First-principles data

With DFT-r2SCAN, we obtain for a (11$\bar{2}$0) slab of rhombohedral GaInO$_{3}$ [No. 161] (10.5 Å thin film) an electron affinity of 5.29 eV. With AM05, we obtain for the (11-20) surface of GaAlSb2 [R3m] (8.7 Å film) an electron affinity of 4.01 eV.